DFT results

Compound, Space group, Case, Method, Remark, E_f [eV per atom]
La2Ir4GeSn3, P-4m2, -, GGA-PBEsol, -, -0.62
SiPb, I-4m2, -, GGA-PBEsol, -, 0.49
Hf2AlN, R-3m, -, r²SCAN, -, -1.15
ordered Mg0.25Hg0.75Se, R3m, -, PET-OMAD-S (machine-learned potential), -, -0.45
La2Ag4Al3Si, P-4m2, -, PET-OMat-S (machine-learned potential), -, -0.36
AgCa2GaS4, Pmn21, -, PET-MAD-S 1.6 (machine-learned potential), -, -1.41
Ag2CdPbO4, P2/m, -, GGA-PBEsol, doubtful: it relaxed to a cell whose proportions differ from the given one's by over 8%, -0.61
ordered ScAs0.5Sb0.5, Imma, -, r²SCAN, -, -1.33
Bi5SbS4Te5, P3m1, -, SG4, doubtful: it includes the strain energy of another functional's geometry, -0.22
Co4Ni3Cu, P2/m, -, GGA-PBEsol, -, 0.04
Cu6MgGe, Cmmm, Cmmm site ordering, GGA-PBEsol, -, -0.03
CaHgGe, P4/nmm, -, PET-MAD-S 1.6 (machine-learned potential), -, -0.41
Zr2AuGa3, R-3m, -, SOGGA11, -, -0.54
CoNi2Ge, P4/mmm, -, RPA@PBEsol, doubtful: it includes the strain energy of another functional's geometry, -0.15
TaNi2Mo8, C2/m, -, r²SCAN+rVV10, -, 0.13
TaHf2C2, R-3m, -, LDA, doubtful: it includes the strain energy of another functional's geometry, -0.79